DFT results

| Formula | System | Method | Remark | Result |
|---|---|---|---|---|
| bare TiN(100) | Si atom (in Cl3Si; bonded to 3 Cl, and to Ti of the surface) of the adsorbed product of the step SiCl3* → SiCl2* + Cl* (earlier: Si2Cl6 dissociates at its bond to SiCl3; SiCl3 = trichlorosilyl), coverage 0.86 per nm² | RPBE ΔSCF on r²SCAN+rVV10 geometries | its lab check passed, but had no case like this; the program warned about the relaxation's electronic state; the product may have lower forms | Si 2p3/2 binding energy (referenced to the Fermi level, calibrated to one measured line) 101.77 eV |
| ZrO2(-111) (monoclinic, clean surface) | Si atom (bonded to 3 Cl and Si, and to O of the surface) of intact adsorbed Si2Cl6, θ = 0.75 nm⁻² | r²SCAN ΔSCF on r²SCAN+rVV10 geometries | its lab check passed, but had no case like this; at best metastable, as a reacted form is lower | EB(Si 2p3/2) (adsorbate-free surface E_vac = 0, calibrated to one experimental line) 107.56 eV |
| CoSi2(111) without adsorbates, its outer trilayer consisting of one Co plane between two Si planes | surface Si atom (bonded to 3 Co and 3 Si, and to Cl of the adsorbate; level with the adsorbate-free surface's top heavy atom) beside intact adsorbed WCl5, θ = 0.91 nm⁻² | PBEsol ΔSCF on r²SCAN+rVV10 geometries | its lab check passed, but had no case like this; may be in another magnetic state; at best metastable, as a reacted form is lower | Si 2p3/2 binding energy (referenced to the Fermi level, calibrated to one measured line) 99.76 eV; Si 2p3/2 relative binding energy (substrate line set to zero) 0.19 eV |
| bare 2×2 adatom–rest-atom reconstructed (111) face of Si | surface Si atom (bonded to 3 Si, and to Cl of the adsorbate; 1.2 Å below the adsorbate-free surface's top heavy atom) beside reacted ZrCl4 (split into Cl3Zr (on Si) and Cl (on Si)), θ = 0.65 nm⁻² | PBEsol ΔSCF on r²SCAN+rVV10 geometries | its lab check passed, but had no case like this; the real surface's full reconstruction is left out; other products may be lower | EB(Si 2p3/2) (adsorbate-free surface E_vac = 0, calibrated to one experimental line) 105.04 eV; Si 2p3/2 relative binding energy (substrate line set to zero) 0.82 eV |
| surface-hydroxylated (0001) α-Al2O3 (areal density of bridging OH = 15.3 nm⁻²) | Si atom (in SiH; bonded to H, and to 3 O of the surface) of the adsorbed product of the step O-H* + (O)2SiHCl* → (O)3SiH* + HCl (earlier: SiHCl3 binds at O-H and loses Cl as HCl, then the grafted group loses Cl as HCl to another O-H), θ = 0.73 nm⁻² | r²SCAN ΔSCF on r²SCAN+rVV10 geometries | its lab check passed, but had no case like this; the product may have lower forms | EB(Si 2p3/2) (adsorbate-free surface E_vac = 0, calibrated to one experimental line) 105.74 eV |
| β-Si3N4(10-10) (4.5 NH2/nm², 4.5 NH/nm²) | surface Si atom (bonded to 3 N, and to O of the adsorbate; 1.7 Å below the adsorbate-free surface's top heavy atom) beside reacted O2 (split into O (on Si) and H2NO (with NH2 from the slab, with no bond to the surface)), θ = 0.76 nm⁻² | HSE06 ΔSCF on r²SCAN+rVV10 geometries | its lab check passed, but had no case like this; other products may be lower | EB(Si 2p3/2) (adsorbate-free surface E_vac = 0, calibrated to one experimental line) 105.26 eV; Si 2p3/2 relative binding energy (substrate line set to zero) -0.33 eV |
| hydroxylated (0001) surface of wurtzite ZnO with 5.6 bridging OH groups per nm² | Si atom (in Cl5Si2; bonded to 2 Cl and Si, and to O of the surface) of reacted Si2Cl6 (split into Cl5Si2 (on O) and Cl (on Zn)), θ = 0.92 nm⁻² | PBEsol ΔSCF on r²SCAN+rVV10 geometries | its lab check passed, but had no case like this; the slab has an unscreened polarization field; the slab's own field lowers the top's lines by roughly 0.2 eV against the substrate's; other products may be lower | EB(Si 2p3/2) (adsorbate-free surface E_vac = 0, calibrated to one experimental line) 105.55 eV |
| amorphous SiO2 with 4.1 OH groups/nm² | Si atom (in C2H5OSi; bonded to O, and to 3 O of the surface) of the adsorbed product of the step O-H* + (O)2Si(OEt)2* → (O)3Si(OEt)* + EtOH (earlier: Si(OEt)4 binds at O-H and loses OEt as EtOH, then the grafted group loses OEt as EtOH to another O-H), θ = 0.69 nm⁻² | HSE06 ΔSCF on r²SCAN+rVV10 geometries | its lab check passed, but had no case like this; one small patch, and a learned potential made the glass; the surface is metastable, as it has a lower form; the product may have lower forms | EB(Si 2p3/2) (adsorbate-free surface E_vac = 0, calibrated to one experimental line) 108.84 eV; Si 2p3/2 relative binding energy (substrate line set to zero) -0.07 eV |